Ga2 Li3 (space group #166)
functional: DFT-r2SCAN
logarithmic moment ω_log of the Eliashberg spectral function at the r2SCAN level: 17.9 meV
intrinsic London penetration depth calculated with r²SCAN: 40 nm
coherence length ξ of the defect-free superconductor calculated with the r2SCAN functional: 6458 nm
twice the first moment of the Eliashberg function α²F(ω) in r2SCAN: 228 meV²

Zr2Pb2AsS2 (space group P-3m1)
functional: r²SCAN+rVV10
average volume per atom: 25.0 Å³ per atom